With HSE06, we obtain for Pt2B in Fddd, No. 70 a density of states within about 0.4 eV of the Fermi energy of 0.223 states/eV per atom.
With r2SCAN, we obtain for Mo3W3Ir4Ni2 in Imm2, No. 44 a mass per unit volume of 16.63 g/cm3, an avg. NN distance r_NN of 2.680 Å, an a-axis length of 2.749 Å, a b-axis lattice constant of 26.25 Å, a unit-cell parameter c of 4.776 Å and an average bond length from Mo to its 12 closest atoms of 2.730 Å.
With LDA, we obtain for a Pb-for-Bi substitution in BiTeO3I in P2_1/c, No. 14 (1 in 4) (remark: doubtful: it includes the strain energy of another functional's geometry) a substitution energy E_sub of 1.23 eV.
With r2SCAN, we obtain for Al substituting for Sb in Ni2SnSb in Pmmn (1 in 8) an a-axis length of 3.936 Å, a b-axis lattice constant of 5.039 Å, a unit-cell parameter c of 6.781 Å, a ⟨d⟩ from the doped site to its 6 NNs of 2.539 Å and a volumetric strain based on volume per atom of -1.131 %.
With WC, we obtain for the (001) face of FeBi2F8 in C2/m, No. 12 (8.8 Å film) a net magnetic moment μ of 0.36 μ_B/atom.
With r2SCAN+D3(BJ), we obtain for KH3Cu2P2O8F2 in C2/m, No. 12 a maximum atom-resolved spin moment of 0.744 μB.
Calculations on the (010) face of MnSbSe2Br in Pnma, No. 62 (7.9 Å film) with r2SCAN+rVV10 (remark: not the ground state) yield a conduction band minimum below the vacuum level of 4.10 eV.
Calculations on the (110) face of TiIr4Al5 in P4/mmm, No. 123 (6.2 Å film) with PBEsol yield a theoretical VBM–CBM gap of 0.00 eV.
With OFR2, we obtain for ScZrRuIr in F-43m, No. 216 (remark: doubtful: it includes the strain energy of another functional's geometry) an enthalpy of formation of -0.87 eV per atom.
Calculations on a Sr-for-vanadium substitution in B2 VRu in Pm-3m, No. 221 (1 in 16) with r2SCAN yield a density of states within about 0.4 eV of the Fermi energy of 1.285 states/eV per atom.
With PBEsol, we obtain for a neutral Ti vacancy (8-fold site) in Ti5Ge3N in P63/mcm (36-atom cell) a density of states within about 0.4 eV of the Fermi energy of 0.623 states/eV per atom.
With PBEsol, we obtain for Sc5RhPd4 in P4/mmm, No. 123 an enthalpy of formation of -0.92 eV per atom.
With r2SCAN, we obtain for a Ba-for-K substitution (site 2 of 2) in K4Zr5O12 in P-3m1, No. 164 (1 in 8) a substitution energy E_sub of -0.60 eV.
With r2SCAN, we obtain for the (101) face of BaCaSb in P4/nmm, No. 129 (12.9 Å film) a workfunction of 3.16 eV.
Calculations on SnHgSe2 in R3m, No. 160 with PET-MAD-S 1.6+D3(BJ) (machine-learned potential) yield an average volume per atom of 29.8 A^3/atom.
Calculations on HfTiPd2Ge4 in P4mm with PBEsol yield a theoretical VBM–CBM gap of 0.00 eV.
Calculations on BaOsF6 in R-3m, No. 166 with HISS yield a theoretical VBM–CBM gap of 3.35 eV.
Calculations on the neutral Sc vacancy in La2YSc in Cm, No. 8 (36-atom cell) with r2SCAN yield a density of states within about 0.4 eV of the Fermi energy of 1.383 states/eV per atom.
With SevenNet-l3i5 (machine-learned potential), we obtain for RuPdGeSi in Pmn2_1, No. 31 an enthalpy of formation of -0.46 eV per atom.
With HSE06, we obtain for the (100) surface of YMn2Si2 in I4/mmm (7.7 Å film) a net magnetic moment μ of 1.42 μ_B/atom.
Calculations on Ga3AlBAs5 in Imm2 with HSE06 yield a theoretical largest energy gap near the Fermi level of 1.249 eV and a theoretical E_LUMO − E_HOMO of 1.249 eV.
Calculations on a neutral Al-on-Ca antisite in Ca2Ag3Ga4Al in P-4m2 (30-atom cell, from the pure elements) with r2SCAN yield a formation enthalpy of 2.78 eV.
With HSE06, we obtain for a Nb-for-Co substitution in Co2AlSi2 in P-3m1, No. 164 (1 in 12) a density of states within about 0.4 eV of the Fermi energy of 0.181 states/eV per atom.
With rev-vdW-DF2, we obtain for a Cr-for-vanadium substitution in WVS4 in P-6m2, No. 187 (1 in 4) an a-axis length of 3.152 Å, a unit-cell parameter c of 12.05 Å, a ⟨d⟩ from the doped site to its 6 NNs of 2.315 Å and a volumetric strain based on volume per atom of -1.228 %.